Simulation summary

With DFT (LDA), we obtain for tetragonal Co1 Rh1 Si2 Sr2 (P-4m2, No. 115) (remark: doubtful: it includes the strain energy of another functional's geometry) a heat of formation of -0.6 eV/atom. Calculations on a neutral silicon-on-nickel antisite (site 1 of 3) in tetragonal Al1 Ca2 Ni4 Si3 (P-4m2, No. 115) (30-atom simulation cell, with respect to the elemental phases) with DFT (PBEsol) yield a ΔEf of 0.4 eV. Calculations on monoclinic S1 Se1 Si1 Sn2 Te2 (Cm, No. 8) with DFT (PBEsol) yield a volume per atom of 32 Å³/atom. With DFT (r2SCAN), we obtain for thallium at the aluminum position in monoclinic Ag2 Al1 Pd3 (C2/m, No. 12) (1/6 substitution) a cell parameter a of 4.228 Å, a b of 12.67 Å, a lattice parameter c of 7.021 Å, an average distance from the impurity site to the 12 nearest atoms of 2.844 Å and a per-atom volume change ΔV/V0 of 1.712 %. With DFT (r2SCAN), we obtain for a neutral hydrogen interstitial defect in hexagonal N5 Nb4 V1 (P-6m2, No. 187) (40-atom simulation cell, with respect to the elemental phases) a ΔEf of 0.8 eV. With hybrid DFT (HSE06), we obtain for CrPt2Ni (P4/mmm) an electronic density of states near the Fermi level (within about 0.4 eV) of 0.492 states/eV per atom, a DOS spin polarization near EF of 7.09 %, a VRH shear modulus G of 107.2 GPa, a Young's modulus E in the Hill approximation of 271.7 GPa, a C11 of 381.0 GPa and a C12 of 59.54 GPa. With PET-OMat-S (machine-learned potential), we obtain for trigonal Al6 Eu2 Ge6 La1 (P-31m, No. 162) a bulk elastic modulus of 60 GPa. With hybrid DFT (HSE06), we obtain for phosphorus at the oxygen position (site 1 of 3) in monoclinic Ir1 O5 Y1 (C2/c, No. 15) (1/20 substitution) an electronic density of states near the Fermi level (within about 0.4 eV) of 0.281 states/eV per atom. Calculations on zirconium at the aluminum position in 2H-CuAlO2 (P6_3/mmc, No. 194) (1/8 substitution) with DFT (r2SCAN) yield a cell parameter a of 2.918 Å, a lattice parameter c of 11.35 Å, an average distance from the impurity site to the 6 nearest atoms of 2.078 Å and a per-atom volume change ΔV/V0 of 5.733 %. With DFT (PBEsol), we obtain for manganese at the copper position in tetragonal Ag2 Cu1 Sn1 (P4/mmm, No. 123) (1/8 substitution) an electronic density of states near the Fermi level (within about 0.4 eV) of 0.314 states/eV per atom, a DOS spin polarization near EF of -6.64 %, a net spin magnetization integrated over the cell of 4.043 μB and a largest single-site spin moment (m_max) of 3.656 μB. Calculations on a (110)-cut slab of Ir1 Yb1 (approximately 12 Å thick, with Co on the outermost Ir sites) with MS-B86bl (remark: 4f levels left out) yield a computed band gap of 0.0 eV. Calculations on a neutral nitrogen interstitial defect in monoclinic O4 Pt1 Ru1 (P2_1/c, No. 14) (24-atom simulation cell, with respect to the elemental phases) with DFT (r2SCAN) yield a ΔEf of 3.6 eV.